DFT results

- Mg2BN2Cl (space group C2/c), on the lattice of Mg2BN2Br: DFT (PBEsol) frequency of the lowest Γ-point optical mode (negative values denote imaginary frequencies) 59.19 cm-1
- Zr2GaN (space group R3m): DFT (PBEsol) frequency of the lowest Γ-point optical mode (negative values denote imaginary frequencies) 110.0 cm-1, phonon-limited basal-plane resistivity at room temperature 24.83 μΩ-cm, 300 K lattice-scattering resistivity along c 48.91 μΩ-cm, electron-phonon coupling strength λ 0.392, 300 K electron mean free path 6.191 nm